HSE06@PBE gives cubic caesium lead bromide a computed band gap of 2.2 eV.
optB88-vdW predicts that the neutral Si_Ti defect in titanium niobium tantalum silicide TiNb2TaSi4 [Pmm2] (32-atom supercell, elemental reference states) (remark: doubtful: it includes the strain energy of another functional's geometry) has a defect formation energy of 2.2 eV.
PBEsol gives the lanthanum palladium antimonide LaPd2Sb2 [P4/nmm] a density of states within about 0.4 eV of the Fermi level of 0.394 states/eV per atom.
PBE gives the strontium molybdenum ruthenium oxide Sr4MoRuO8 [Cmmm] a mean distance from Mo to its 6 nearest neighbours of 1.963 Å.
HSE06 gives the neutral V_O defect in a sheet of HfO2 (hafnium(IV) oxide) (periodic cell with 36 atoms) a computed widest gap near the Fermi level of 3.780 eV and a computed gap between filled and empty levels of 2.265 eV.
PET-MAD-S 1.6 (machine-learned potential) predicts that Ge3SnSi2N8 [Pm] has a shear modulus (Hill average) of 79.81 GPa, a Young's modulus (Hill average) of 209.7 GPa, a highest zone-centre vibration of the computed cell of 1006 cm⁻¹ and an energy of mixing from Ge3Si3N8 and Ge3Sn3N8 in the P-6 structure of 59.38 meV/atom.
vdW-DF-C09 predicts that P substituting for Se (next to 3 Ta) in TaMoSe4 [P-6m2] (1 in 16) (remark: doubtful: it includes the strain energy of another functional's geometry) has a substitution energy of 1.3 eV.
PBEsol predicts that the (010) surface of CaF2 [Pnma] (5.3 Å film) has a surface energy of 0.6 J/m2. Experiment gives CaF2 (fluorite, Fm-3m) a surface energy of 0.45 J/m² (controlled cleavage).
PBE predicts that a (1 0 0)-oriented surface of C54-titanium disilicide (film 7.2 angstroms in thickness) has a mean distance to the nearest neighbour of 2.459 Å, a distance between the film's outermost nuclei of 5.926 Å and a shortest distance between two atoms of 2.393 Å.
r2SCAN predicts that the neutral Si_C defect (next to 3 Hf and 1 Si) in HfSiC2 [R3m] (28-atom supercell, elemental reference states) (remark: doubtful: a label or description may not fit the structure that was computed) has a defect formation energy of 2.7 eV.
PBEsol gives the (010) surface of monoclinic KO3Cl [P21/m] (16.8 Å film) an ionization energy of 6.7 eV.
r2SCAN gives Mg4AsBrCl4 [Amm2] an energy of formation of -1.6 eV/atom.
PBEsol predicts that the gallium aluminum oxide GaAlO3 [Cc] has an energy of formation of -2.4 eV/atom.
PBE+D3(BJ) gives a (11-20)-oriented surface of gallium aluminum nitride GaAlN2 [P3m1] (film 6.3 angstroms in thickness) a computed band gap of 2.3 eV.
AM05 predicts that a (0 0 1)-oriented surface of CaBi2 intermetallic [Cmcm] (film 9.1 angstroms in thickness) has a work function of 3.3 eV.
HSE06@PBE predicts that a thin (110)-oriented layer of InP (indium monophosphide) (thickness ~8 Å, N replacing the outermost P atoms) (remark: doubtful: the k-points may have missed a band edge, or a crossing of bands) has an ionization energy of 5.4 eV.
rVV10 predicts that Si8C7Ge [Pm] has a density of states within about 0.4 eV of the Fermi level of 0.077 states/eV per atom.
MACE-MPA-0 (machine-learned potential) gives ZrGeO4 [Pmn21] an energy of formation of -2.5 eV/atom.
GFN1-xTB (tight binding) gives an isolated sheet of NbMoS3Se a density of states within about 0.4 eV of the Fermi level of 0.585 states/eV per atom.
PET-OMat-S (machine-learned potential) gives the Ga_Zn defect (site 3 of 3) in CdZn3Se2Te2 [Pm] (1 out of 12) a substitution energy of 0.7 eV.
PBEsol predicts that a (11-20)-oriented surface of titanium bismuth aluminum oxide TiBi2AlO6 [R-3] (film 11.1 angstroms in thickness) has a mean distance to the nearest neighbour of 1.936 Å, a distance between the film's outermost nuclei of 10.64 Å and a shortest distance between two atoms of 1.751 Å.
HSE06@PBE gives a (11-20)-oriented surface of Pb2SeTe [R-3m] (film 9.0 angstroms in thickness) an electron affinity of 3.6 eV.
PBEsol predicts that the (110) surface of VCoSi [F-43m] (7.6 Å film) has a surface energy of 3.0 J/m2.
r2SCAN gives the neutral Li_i defect in zinc-blende boron monoarsenide (B-rich limit, 54-atom supercell) (remark: doubtful) a defect formation energy of 1.7 eV.
LDA predicts that a (11-20)-oriented surface of MgCdSTe [R3m] (film 6.5 angstroms in thickness) has an electron affinity of 3.8 eV.
PBE0@PBE predicts that a (1 1 0)-oriented surface of BN (boron nitride) [F-43m] (film 16.6 angstroms in thickness) has an ionization energy of 8.0 eV.
MACE-MPA-0 (machine-learned potential) gives CdZnSnGeO6 [R3] a volume of 13 Å³/atom.
AM05 gives Sn2GeSi [R3m] (remark: doubtful: it includes the strain energy of another functional's geometry) an energy of formation of 0.2 eV/atom.
r2SCAN+rVV10 predicts that ZrMo3Te8 [Pm] has a density of states within about 0.4 eV of the Fermi level of 0.460 states/eV per atom.
r2SCAN+rVV10 predicts that a sheet of Y2GeI2 [R-3m] (1 layer) has an electron affinity of 4.3 eV.
PBE predicts that a (1 0 0)-oriented surface of B31 rhodium monogermanide (film 11.4 angstroms in thickness) has a work function of 4.5 eV.
PBEsol predicts that Tl2ZnGeSe4 [I-42m] (remark: doubtful: the gap is so narrow that the bands may be inverted) has a hole mass (harmonic mean over directions) of 0.485 m_e.